Computed values

Calculations on the band of the Si-H stretch of SiH bonded to two Cl and O (one mode per cell) at the reacting site after the step O-H* + SiHCl3 → O-SiHCl2* + HCl on a-SiO2 surface at a coverage of 4.1 OH/nm² (1.5 nm² cell) with PBEsol (remark: not checked against measurements; one small patch, and a learned potential made the glass; the product may have lower forms; rough, from few k-points) yield an infrared intensity (per cell, summed over both in-plane directions) of 35 km/mol. With r2SCAN+rVV10, we obtain for the band of the scissor of SiH2 bonded to C and Cl (one mode per cell) at the reacting site after the step SiH2Cl2(g) → SiH2Cl* + Cl* (at the two atoms of one dimer (bare Si and bare C)) on otherwise H-terminated Si(001)-2×1 (2.4 nm² cell) (remark: not checked against measurements; this method's intensities are noisy on Si and Ge, and weak ones by twofold or more; the product may have lower forms) an infrared intensity (per cell, field normal to the surface) of 4.7 km/mol.